DFT results

[transition-state theory on rev-vdW-DF2//r2SCAN+rVV10] Cu (111), bare, reaction [C5H7O2]* + Ru(PhEt)(Et-chd) → [C5H7O2]Ru(PhEt)* + Et-chd (Ru(PhEt)(Et-chd) = (1-ethyl-1,4-cyclohexadiene)(ethylbenzene)ruthenium) at a full inhibitor layer of acetylacetone (enol) (bound by Hacac → C5H7O2* + ½ H2; 2.7 per nm²), less one molecule per cell,, 10 Pa gas pressure, 1.48 nm² cell (remark: not checked against measurements; from a constrained structure, not a true saddle; the constraint may raise the top; the true top may be higher; with estimated vibrations): Arrhenius activation energy of the reaction from the adsorbed state (250 °C) = 1.65 eV, log10 of the rate constant of the reaction from the adsorbed state in s⁻¹ (250 °C) = 0.0, log10 of the reaction probability per collision (250 °C) = -10.8
[transition-state theory on rev-vdW-DF2//r2SCAN+rVV10] TiN (100), bare, reaction RuCpEt(CO)2 → Ru(C5H5)Et(CO)* + CO* (RuCpEt(CO)2 = dicarbonyl(cyclopentadienyl)(ethyl)ruthenium) at a full inhibitor layer of bis(dimethylamino)dimethylsilane (bound by SiMe2(NMe2)2 → SiC4H12N* + C2H6N*; 1.1 per nm²), 10 Pa gas pressure, 1.78 nm² cell (remark: not checked against measurements; from a constrained structure, not a true saddle; its electronic state is in doubt; the product can fall back, so it assumes a further step that takes 1 s; with estimated vibrations): log10 of the net rate per site in s⁻¹, ignoring competing reactions (150 °C) = -23.7, log10 of the net rate per site in s⁻¹, ignoring competing reactions (250 °C) = -22.3, log10 of the net rate per site in s⁻¹, ignoring competing reactions (350 °C) = -21.3
[transition-state theory on r2SCAN+rVV10] amorphous HfO2 film surface with an areal OH density of 6.7/nm², octylphosphonic acid adsorbed, 10 Pa gas pressure, 2.39 nm² cell (remark: not checked against measurements; one patch of a glass that a learned potential made): log10 of the equilibrium fractional coverage by the intact molecule, ignoring reactions (250 °C) = 0.0
[r2SCAN+rVV10] W (110), bare, TaCl5 adsorbed on a full inhibitor layer of butanethiol (bound by BuSH → C4H9S* + ½ H2; 6.1 per nm²), 1.48 nm² supercell: shortest distance from the molecule's Ta to an inhibitor's H = 2.76 Å, height of the precursor's Ta above the undisturbed layer's top heavy atom = 3.4 Å, net Bader charge of the adsorbed molecule = -0.37 e
[transition-state theory on ωB97M-V//r2SCAN+rVV10] amorphous SiO2 with 4.1 OH per nm², reaction O-[C10H23Si]* + Ru(EtCp)2 → O-Ru(EtCp)* + [C10H23Si]EtCp (Ru(EtCp)2 = bis(ethylcyclopentadienyl)ruthenium) at a full inhibitor layer of (dimethylamino)dimethyl(octyl)silane (bound by SiMe2(nOct)(NMe2) + H* → SiC10H23* + C2H7N; 2.8 per nm²), 1.45 nm² cell, gas at 10 Pa (remark: not checked against measurements; a structure isn't fully relaxed; from a constrained structure, not a true saddle; one patch of a glass that a learned potential made; the slab has a lower form; with estimated vibrations): Arrhenius activation energy of the reaction from the adsorbed state (250 °C) = 5.61 eV, log10 of the rate constant of the reaction from the adsorbed state in s⁻¹ (250 °C) = -43.0, log10 of the reaction probability per collision (250 °C) = -50.2
[transition-state theory on optB88-vdW//r2SCAN+rVV10] bare Ru(0001), reaction MoO2(acac)2 → MoO2(acac)* + acac* (MoO2(acac)2 = bis(acetylacetonato)dioxomolybdenum), 1.57 nm² cell, gas at 10 Pa (remark: r2SCAN+rVV10 missed its lab check on sticking probabilities; a bond of the adsorbed molecule is much longer than in the gas; a higher saddle may lie on the way; an unconfirmed saddle; with estimated vibrations): log10 of the net rate per site in s⁻¹, ignoring competing reactions (150 °C) = 3.8, log10 of the net rate per site in s⁻¹, ignoring competing reactions (250 °C) = 3.3, log10 of the net rate per site in s⁻¹, ignoring competing reactions (350 °C) = 2.8, log10 of the net rate per site in s⁻¹, ignoring competing reactions (450 °C) = 2.4